the gas-phase dissociative ionization e⁻ + OiPr → MeCHO⁺ + CH3 + 2 e⁻, parent molecule: isopropoxyl radical by ωB97M-V//ωB97X-D3(BJ) (remark: not checked against measurements) => 0 K thermochemical limit for the reaction 10.36 eV
gas-phase dissociative electron attachment e⁻ + SiHEt3 → SiEt3 + H⁻ by CCSD(T)//ωB97X-D3(BJ) (remark: not checked against measurements) => 0 K thermochemical limit for the reaction 3.28 eV
dissociative (e,2e) reaction of gas-phase Si2H5Cl leading to neutral SiH3SiHCl and the H⁺ ion, parent molecule: chlorodisilane by B2GP-PLYP-D3(BJ)//ωB97X-D3(BJ) (remark: not checked against measurements) => 0 K thermochemical limit for the reaction 17.24 eV
gas-phase dissociative electron attachment e⁻ + W(NMe2) → W⁻ + NMe2 by r²SCAN-D4//ωB97X-D3(BJ) (remark: not checked against measurements) => 0 K thermochemical limit for the reaction 2.31 eV
gas-phase dissociative electron attachment e⁻ + SiH3(Me-amd) → SiH2(Me-amd) + H⁻, Me-amd: N,N'-dimethylacetamidinato by CCSD(T)//ωB97X-D3(BJ) (remark: not checked against measurements) => 0 K thermochemical limit for the reaction 3.17 eV
dissociative (e,2e) reaction of gas-phase FCN leading to neutral CN and the F⁺ ion, parent molecule: cyanogen fluoride by B2GP-PLYP-D3(BJ)//ωB97X-D3(BJ) (remark: this method's mean absolute error is over its lab check's limit) => 0 K thermochemical limit for the reaction 22.72 eV
the gas-phase dissociative ionization e⁻ + Ru(EtCp)(CO)2 → Ru(EtCp)(CO)⁺ + CO + 2 e⁻ by ωB97M-V//ωB97X-D3(BJ) (remark: not checked against measurements; far from the other functionals) => 0 K thermochemical limit for the reaction 8.32 eV
the gas-phase dissociative ionization e⁻ + RuCl(OH) → RuCl⁺ + OH + 2 e⁻ by B2GP-PLYP-D3(BJ)//ωB97X-D3(BJ) (remark: not checked against measurements) => 0 K thermochemical limit for the reaction 11.95 eV
GaHF⁺ formation from gas-phase GaH2F (e⁻ + GaH2F → GaHF⁺ + H + 2e⁻) by CCSD(T)//ωB97X-D3(BJ) (remark: not checked against measurements) => 0 K thermochemical limit for the reaction 11.30 eV
SbI⁻ + I dissociation channel of electron attachment to an isolated SbI2 molecule by ωB97M-V//ωB97X-D3(BJ) (remark: not checked against measurements) => 0 K thermochemical limit for the reaction 0.23 eV
electron-induced dipolar dissociation of gaseous SnHI into I⁻ and SnH⁺ by CCSD(T)//ωB97X-D3(BJ) (remark: not checked against measurements) => 0 K thermochemical limit for the reaction 6.99 eV
CHF2 + Cl⁻ channel of DEA to gaseous CHF2Cl by r²SCAN-D4//ωB97X-D3(BJ) (remark: not checked against measurements) => 0 K thermochemical limit for the reaction -0.02 eV